{"formula": "one Zr atom on free-standing monolayer 1T-SnS2 with one S vacancy in the upper face", "xc": "RPBE on r²SCAN+rVV10 geometries", "remark": "the same calculation in r2SCAN+rVV10 missed its lab check; may not be converged; the highest hop lies on one face, not in the crossing", "transition-state energy for penetration relative to the free atom [eV]": -5.67, "ETS for penetration vs. adatom on the pristine sheet [eV]": 0.31}
{"formula": "single Ga adatom on a free-standing pristine 1T-HfSe2 monolayer", "xc": "HSE06+rVV10 on r²SCAN+rVV10 geometries", "remark": "the same calculation in r2SCAN+rVV10 missed its lab check; may not be converged", "transition-state energy for penetration relative to the free atom [eV]": 1.38}
{"formula": "1H-MoS2 monolayer, free-standing, with one top-side S point vacancy and one Ca atom", "xc": "HSE06+rVV10 on r²SCAN+rVV10 geometries", "remark": "the same calculation in r2SCAN+rVV10 missed its lab check; an electronic state is unsure", "transition-state energy for penetration relative to the free atom [eV]": 3.34, "ETS for penetration vs. adatom on the pristine sheet [eV]": 4.88}
{"formula": "Ta adatom on free-standing 1L 1H-WSe2 with one top-face Se atom exchanged for O", "xc": "HSE06+rVV10 on r²SCAN+rVV10 geometries", "remark": "the same calculation in r2SCAN+rVV10 missed its lab check; the highest hop lies on one face, not in the crossing", "transition-state energy for penetration relative to the free atom [eV]": -1.25, "ETS for penetration vs. adatom on the pristine sheet [eV]": 0.60}